* +0.4%-strained Si with [Ga] = 4 × 10¹⁴ cm⁻³: VASP (r2SCAN) dopant ionisation energy 42.0 meV, RMS radius 2.57 nm
* HF with O=C(O)C(Cl)(Cl)Cl at 240 °C and 20000 Pa: B3LYP-D3(BJ) saddle energies with OrbMol vibrations in Eyring rates (remark: the pressure is the additive's, beside 1,000 Pa of HF) additive-assisted fraction of the nitride etch rate 0.98, log₁₀(nitride etch rate, nm/min) -1.32, base-10 logarithm of the selectivity for nitride 4.58
* Zr2VAs2(0 0 1) slab (space group P4/nmm): r2SCAN+rVV10 surface energy 0.7 J/m2
* rutile tin dioxide(1 1 0) slab: r2SCAN+rVV10 valence band maximum below the vacuum level 7.7 eV [experiment: SnO2 (P42/mnm): ionisation energy = 8.6 eV]
* thorium nitride iodide (space group P4/nmm): vdW-DF3-opt2 atomic volume 26 A^3/atom
* tin dichloride difluoride (space group I4/mmm): HSE06 theoretical minimum direct energy gap 3.75 eV
* HgZr2TiS6 (space group R-3m): r2SCAN atomic volume 24 A^3/atom
* CaLuPt2 (space group Pm-3m): r2SCAN volumetric mass density 12.37 g/cm^3, formation energy with respect to competing phases 7 meV atom⁻¹, E_coh per atom 5.61 eV per atom, electronic density of states at the Fermi level N(EF) 0.42 per eV per atom
* PbIO2Cl (space group I4mm): rev-vdW-DF2 ΔHf -0.7 eV per atom
* cation-first Mg2Cd2Se3Te/In2PAs heterojunction with P–Zn pairs at −0.6% substrate strain: VASP (PBE) (remark: positive if it keeps its carrier in the second material) valence band discontinuity 0.863 eV, conduction-band offset ΔEc 0.194 eV
* BN: monolayer hexagonal BN with 1 C and 1 O added, and 3 B removed, structure edb938: r2SCAN energy referenced to the starting point -1.32 eV
* aluminum on (110)-oriented silicon capped with 2 atomic layers of AlP: PBEsol work of separation (WoS) 2.02 J/m2, index of interface behavior S 0.072